Simulation summary

| Crystal | Case | Method | Remark | Ea (relative to the adsorbed state) [eV] | Apparent activation energy (TS relative to the separated reactants) [eV] | Reverse activation barrier measured from the adsorbed final state [eV] | Maximum uphill energy along the full pathway through desorption, from any state to any later one [eV] |
|---|---|---|---|---|---|---|---|
| α-cristobalite SiO2(101) with 4.9 single silanols per nm² | reaction O-SiH2(NEt2)* + NH3 → O-SiH2(NH2)* + HNEt2 (co-reactant's ligand exchange; following O-H* + SiH2(NEt2)2 → O-SiH2(NEt2)* + HNEt2; the grafted Si is bonded to one O of the surface), 1.63 nm² cell | ωB97M-V//r²SCAN+rVV10 | r2SCAN+rVV10 missed its lab check on barriers; a higher saddle may lie on the way; the saddle covers only part of the step | 0.67 | 0.18 | 0.56 | 0.67 |